DFT results

amorphous HfO2 with 6.7 OH per nm², then modified (added HF: 1.7 per nm²), recoil ejection of HfF(OH) from the surface, HfF(OH) launched as a whole along the outward normal, its Hf having 4 bonds to surface O and lying 2.06 Å below the outermost atom, 1.19 nm² surface cell, T = 0 K by r²SCAN (remark: a learned potential made the glass) -> mean partial charge from Bader analysis on the oxygen attached to it before momentum transfer -1.33 e